Calculated properties

Task: estimate the DFT (r2SCAN) result for hafnium oxide (HfO2) [Pbcn, No. 60].
Answer: wavenumber ν̃ of the most intense IR line 442 cm⁻¹, maximum IR mode intensity 709 km/mol, sum of IR intensities 3555 km/mol and wavenumber of the highest-lying longitudinal polar phonon 753 cm⁻¹

Q: What does r2SCAN+rVV10 give for AgBi2F12 [P-1]?
A: The total magnetic moment per atom is 0.00 μB/atom.